Ca3Ga2Sn2 [Immm, orthorhombic] / r2SCAN / mean Bader basin volume (Ca): 16.0 Å³ / mean Bader basin volume (Ga): 27.6 Å³ / mean Bader basin volume (Sn): 43.9 Å³
Rh2FeSn [Fm-3m] / r2SCAN / mean Bader basin volume (Rh): 17.1 Å³ / mean Bader basin volume (Fe): 10.9 Å³ / mean Bader basin volume (Sn): 15.0 Å³